Q: What does DFT (r2SCAN) give for V3Fe3Sn4 [P4/mmm]?
A: The magnetic moment is 0.65 μB/atom.

Task: estimate the r2SCAN+rVV10 result for Mg2NiSn [F-43m].
Answer: magnetic moment 0.00 μB/atom

Task: estimate the DFT (r2SCAN) result for Fe3CoB3 [Pnma].
Answer: magnetic moment 1.15 μB/atom

Task: estimate the DFT (r2SCAN) result for TiCu3Si3 [P-1].
Answer: magnetic moment 0.00 μB/atom